{"compound": "CoPdNi4", "space_group": "Cmmm", "method": "HISS", "remark": "doubtful: the cell isn't fully relaxed", "electronic DOS in a window of about ±0.2 eV centered on the Fermi energy [states/eV per atom]": 0.254, "spin polarisation in the vicinity of the Fermi level [%]": -25.04, "largest local spin magnetic moment μ_spin [μ_B]": 2.046}
{"compound": "PbGeTe4", "space_group": "I422", "system": "+0.5% (001) biaxial strain", "method": "OFR2", "electronic DOS in a window of about ±0.2 eV centered on the Fermi energy [states/eV per atom]": 0.161, "strain energy per atom [meV/atom]": 0.331, "mean in-plane stress σ∥ (positive = tensile) [GPa]": 0.446}
{"compound": "TaNbWCu3", "space_group": "Pm", "method": "LAK", "electronic DOS in a window of about ±0.2 eV centered on the Fermi energy [states/eV per atom]": 0.690}
{"compound": "Zr2InN", "space_group": "R-3m", "method": "DFT (PBEsol)", "electronic DOS in a window of about ±0.2 eV centered on the Fermi energy [states/eV per atom]": 0.426, "average Fermi velocity [10⁵ m/s]": 3.938, "Drude ħω_p (rms average over x, y and z) [eV]": 3.728, "ħω_p,ab [eV]": 3.767, "Drude plasma frequency for light polarized along c [eV]": 3.648, "direction-averaged resistivity scaling figure of merit (ρ0λ) [10⁻¹⁶ Ω m²]": 17.93}
{"compound": "RhPt", "space_group": "R-3m", "method": "HISS", "electronic DOS in a window of about ±0.2 eV centered on the Fermi energy [states/eV per atom]": 1.044, "average Fermi velocity [10⁵ m/s]": 5.901}
{"compound": "Fe5Ge", "space_group": "P-3m1", "method": "HSE06 hybrid DFT", "electronic DOS in a window of about ±0.2 eV centered on the Fermi energy [states/eV per atom]": 0.199, "spin polarisation in the vicinity of the Fermi level [%]": 17.33, "arithmetic mean of the Voigt and Reuss shear moduli [GPa]": 65.71, "Young's modulus (Voigt–Reuss–Hill average) [GPa]": 171.8, "c11 [GPa]": 275.8, "c12 [GPa]": 104.1}
{"compound": "YTiPt", "space_group": "P4/nmm", "system": "at the lattice parameters of YScPt", "method": "r2SCAN meta-GGA", "electronic DOS in a window of about ±0.2 eV centered on the Fermi energy [states/eV per atom]": 1.059, "Drude ħω_p (rms average over x, y and z) [eV]": 2.972, "ħω_p,ab [eV]": 3.199, "Drude plasma frequency for light polarized along c [eV]": 2.457, "direction-averaged resistivity scaling figure of merit (ρ0λ) [10⁻¹⁶ Ω m²]": 15.45, "in-plane ρλ product [10⁻¹⁶ Ω m²]": 14.52}
{"compound": "PdAlSb", "space_group": "F-43m", "system": "at the lattice parameters of NiAlSb", "method": "DFT-LDA", "electronic DOS in a window of about ±0.2 eV centered on the Fermi energy [states/eV per atom]": 0.243, "average Fermi velocity [10⁵ m/s]": 7.594}
{"compound": "NbSi2", "space_group": "Cmcm", "method": "HSE06 hybrid DFT", "electronic DOS in a window of about ±0.2 eV centered on the Fermi energy [states/eV per atom]": 0.307}
{"compound": "Ti4Zn", "space_group": "I4/mmm", "system": "-2.4% (100) biaxial strain", "method": "optB86b-vdW", "electronic DOS in a window of about ±0.2 eV centered on the Fermi energy [states/eV per atom]": 1.291}
{"compound": "Rh3Ga", "space_group": "Pm-3m", "method": "HSEsol+SOC", "electronic DOS in a window of about ±0.2 eV centered on the Fermi energy [states/eV per atom]": 0.595, "average Fermi velocity [10⁵ m/s]": 4.378}
{"compound": "HfZr2Au", "space_group": "P4/mmm", "method": "r2SCAN meta-GGA", "electronic DOS in a window of about ±0.2 eV centered on the Fermi energy [states/eV per atom]": 0.738, "average Fermi velocity [10⁵ m/s]": 2.807}
{"compound": "ordered Zr0.2Ti0.8C", "space_group": "I4/m", "method": "HSE06 hybrid DFT", "electronic DOS in a window of about ±0.2 eV centered on the Fermi energy [states/eV per atom]": 0.101}
{"compound": "Mo3TiC2Sn2", "space_group": "P3m1", "system": "at the lattice parameters of Nb3TiC2Sn2", "method": "optB88-vdW", "electronic DOS in a window of about ±0.2 eV centered on the Fermi energy [states/eV per atom]": 0.598}
{"compound": "MgHfZn", "space_group": "P4/nmm", "method": "HSE06 hybrid DFT", "electronic DOS in a window of about ±0.2 eV centered on the Fermi energy [states/eV per atom]": 0.460, "arithmetic mean of the Voigt and Reuss shear moduli [GPa]": 45.38, "Young's modulus (Voigt–Reuss–Hill average) [GPa]": 111.3, "c11 [GPa]": 120.7, "c12 [GPa]": 29.10, "c13 [GPa]": 56.55}
{"compound": "Ti2NbZn", "space_group": "I4/mmm", "method": "r²SCAN+SOC", "electronic DOS in a window of about ±0.2 eV centered on the Fermi energy [states/eV per atom]": 0.999, "average Fermi velocity [10⁵ m/s]": 2.840}
{"compound": "ZnSe", "space_group": "Fm-3m", "method": "WC", "electronic DOS in a window of about ±0.2 eV centered on the Fermi energy [states/eV per atom]": 0.310, "average Fermi velocity [10⁵ m/s]": 4.438}
{"compound": "YTi2Mn3", "space_group": "P4/mmm", "method": "DFT (PBEsol)", "electronic DOS in a window of about ±0.2 eV centered on the Fermi energy [states/eV per atom]": 0.947, "spin polarisation in the vicinity of the Fermi level [%]": -59.09, "arithmetic mean of the Voigt and Reuss shear moduli [GPa]": 52.21, "Young's modulus (Voigt–Reuss–Hill average) [GPa]": 136.8, "c11 [GPa]": 221.4, "c12 [GPa]": 56.01}
{"compound": "Tl4SbBi3", "space_group": "P-43m", "system": "at the lattice parameters of In4SbBi3", "method": "AM05", "electronic DOS in a window of about ±0.2 eV centered on the Fermi energy [states/eV per atom]": 0.152}
{"compound": "HfZrCoNi", "space_group": "Amm2", "system": "+2% (001) biaxial strain", "method": "HSE06 hybrid DFT", "electronic DOS in a window of about ±0.2 eV centered on the Fermi energy [states/eV per atom]": 0.652, "average Fermi velocity [10⁵ m/s]": 3.496, "strain energy per atom [meV/atom]": 7.764, "mean in-plane stress σ∥ (positive = tensile) [GPa]": 3.056}
{"compound": "Ta2Se", "space_group": "P4/nmm", "method": "WC", "electronic DOS in a window of about ±0.2 eV centered on the Fermi energy [states/eV per atom]": 0.685}
{"compound": "TiAu5", "space_group": "P-62m", "method": "optB88-vdW", "remark": "doubtful: the average over energy may be far from the value at the Fermi level itself, and can even change the other way", "electronic DOS in a window of about ±0.2 eV centered on the Fermi energy [states/eV per atom]": 0.732}
{"compound": "ZrTe2", "space_group": "R-3m", "method": "optB88-vdW", "electronic DOS in a window of about ±0.2 eV centered on the Fermi energy [states/eV per atom]": 0.333}
{"compound": "RuIr3", "space_group": "P-6m2", "method": "r2SCAN meta-GGA", "electronic DOS in a window of about ±0.2 eV centered on the Fermi energy [states/eV per atom]": 1.011, "average Fermi velocity [10⁵ m/s]": 5.181}
{"compound": "LaRu2Al2", "space_group": "I4/mmm", "method": "LDA+SOC", "electronic DOS in a window of about ±0.2 eV centered on the Fermi energy [states/eV per atom]": 0.570}
{"compound": "CoMo", "space_group": "Pm-3m", "method": "SCAN", "remark": "not the ground state", "electronic DOS in a window of about ±0.2 eV centered on the Fermi energy [states/eV per atom]": 0.811, "spin polarisation in the vicinity of the Fermi level [%]": 11.22, "largest local spin magnetic moment μ_spin [μ_B]": 1.821}
{"compound": "ScNi2Al", "space_group": "P4/mmm", "method": "mBEEF", "electronic DOS in a window of about ±0.2 eV centered on the Fermi energy [states/eV per atom]": 0.629, "average Fermi velocity [10⁵ m/s]": 4.560}
{"compound": "TiMo7", "space_group": "Cmmm", "method": "DFT-LDA", "electronic DOS in a window of about ±0.2 eV centered on the Fermi energy [states/eV per atom]": 0.516}
{"compound": "Sc2Fe2Al", "space_group": "Immm", "method": "r2SCAN meta-GGA", "electronic DOS in a window of about ±0.2 eV centered on the Fermi energy [states/eV per atom]": 0.833, "spin polarisation in the vicinity of the Fermi level [%]": -25.31, "largest local spin magnetic moment μ_spin [μ_B]": 2.169}
{"compound": "TaW2MoP4", "space_group": "P3m1", "method": "DFT (PBEsol)", "electronic DOS in a window of about ±0.2 eV centered on the Fermi energy [states/eV per atom]": 0.429, "arithmetic mean of the Voigt and Reuss shear moduli [GPa]": 142.3, "Young's modulus (Voigt–Reuss–Hill average) [GPa]": 356.7, "c11 [GPa]": 355.7, "c12 [GPa]": 139.9, "c13 [GPa]": 180.8}
{"compound": "beta-Sn", "method": "MS-B86bl", "electronic DOS in a window of about ±0.2 eV centered on the Fermi energy [states/eV per atom]": 0.465, "average Fermi velocity [10⁵ m/s]": 12.98}
{"compound": "La3In2Ga", "space_group": "P-3m1", "system": "-0.75% uniaxial deformation along [11-20]", "method": "r²SCAN+D3(BJ)", "electronic DOS in a window of about ±0.2 eV centered on the Fermi energy [states/eV per atom]": 0.484, "strain energy per atom [meV/atom]": 0.299, "uniaxial tensile stress (negative in compression) [GPa]": -0.440}